PBEsol predicts that BaAg₂SnTeS₂Se (P1) (remark: doubtful: the cell and its end members may not have kept one structure) has an energy of mixing from BaAg2SnS3Se and BaAg2SnTe3Se in the P1 structure of 17.44 meV/atom.